Calculated properties

InGaPAs (space group R3m), +1% biaxial strain in the (0001) plane | GFN1-xTB (tight binding) | lowest optical-branch frequency at the BZ center (negative for an imaginary mode) 36.07 cm^-1
WVO₄ (space group Cmmm, #65) | r2SCAN (remark: doubtful: it includes the strain energy of another functional's geometry) | formation energy -2.40 eV atom⁻¹
ordered CdS₀.₅Se₀.₅ (space group Cm, #8), -1% equibiaxial strain in (100) | PBE0 | calculated band gap E_g 2.36 eV
NaBiS₂ (sodium bismuth sulfide) (space group R3̄m, #166), +3% axial strain in the [112̄0] direction | PBEsol | total energy per atom referenced to zero strain 4.610 meV per atom | uniaxial stress (+ tensile, − compressive) 2.125 GPa
Mo₃S₅Te, two-dimensional structure | PBEsol | electron band mass 0.72 mₑ
Ir₂NiCu (space group I4/mmm, #139) | MACE-MPA-0 (machine-learned potential) | V/N 13.0 Å³ per atom
ordered In₀.₅Ga₀.₅Se₀.₅Te₀.₅ (space group P4/mbm, #127) | PBE | density 5.607 g/cm^3 | mean nearest-neighbour (NN) spacing 2.701 angstrom | unit-cell parameter a 8.367 angstrom | unit-cell parameter c 6.617 angstrom
W₂NbCN₂ (space group Cm, #8), ordered, space group Cm, 67% unlike pairs | PBE | formation energy -0.39 eV atom⁻¹
wurtzite lithium chloride, -0.8% axial strain in the [0001] direction | RPBE | total energy per atom referenced to zero strain 0.102 meV per atom | uniaxial stress (+ tensile, − compressive) -0.180 GPa
Ga4C (space group R-3m) | MACE-MPA-0 (machine-learned potential) (remark: without LO-TO splitting) | ω_max(Γ) 1408 cm^-1
Nb₃WO₈ (space group Cmmm, #65) | PET-OMat-S (machine-learned potential) | lowest optical-branch frequency at the BZ center (negative for an imaginary mode) 94.63 cm^-1
ordered GaTe₀.₂₅Se₀.₇₅ (space group P3̄m1, #164), ordered, space group P3̄m1, 17% unlike pairs | LDA | V/N 24.8 Å³ per atom
ordered MgSn₀.₂₅Ge₀.₂₅Si₀.₅O₃ (space group P1, #1), +1% equibiaxial strain in (100) | SevenNet-l3i5 (machine-learned potential) | V/N 12.5 Å³ per atom
Ag2CO3 (space group P21/m) | PBE+rVV10L | calculated band gap E_g 0.50 eV; vs expt.: band gap 2.5 eV (monoclinic)
Sr₂NbWO₆ (space group P4/m, #83), 8 GPa | r2SCAN | calculated band gap E_g 0.00 eV
PbZnGeS4 (space group R3m) | PBE+D3(BJ) | calculated band gap E_g 0.00 eV